Simulation summary

We ran DFT (r2SCAN) on YCuMn2O6 (Pmn21, orthorhombic) and found that its E_form is -2.20 eV atom⁻¹.